Computed values

With r2SCAN+rVV10, we obtain for Y2SbO5 in I4mm, #107 a calculated energy gap of 0.0 eV.
With r²SCAN, we obtain for tetragonal chalcocite (Cu2S) a theoretical density of 6.06 g/cm³, a decomposition energy (negative if stable) of 24 meV atom⁻¹ and an E_coh per atom of 3.77 eV per atom. As measured, it has a density of 5.93 g/cm³ (tetragonal, quenched high-pressure form, specific gravity). As measured, Cu2S (phase not stated) has a cohesive energy of 3.55 eV per atom (heats of formation).